Computed values

Compound  Symmetry  Theory  Calculated onset above band gap [eV]  Onset of direct absorption at 10 per μm [eV]  Direct absorption at 589 nm [per μm]  Efficiency of an ideal solar cell 0.5 μm thick by direct absorption [%]
rhombohedral ordered Ba0.8Sr0.2H2  #166  r2SCAN shifted to the HSE06 gap  1.11  4.11  0.00  1.8